Calculated properties

1. Al₉Pt₃Ir₃W₅Mo₄ (P1): DFT-HSE06 formation energy referenced to the P3 phases of Mo₃IrPtAl₃ and W₃IrPtAl₃ -0.970 meV per atom
2. Al₉Pt₃Ir₃W₈Mo (P1): r2SCAN+SOC (remark: doubtful: it includes the strain energy of another functional's geometry) formation energy referenced to the P3 phases of Mo₃IrPtAl₃ and W₃IrPtAl₃ 0.835 meV per atom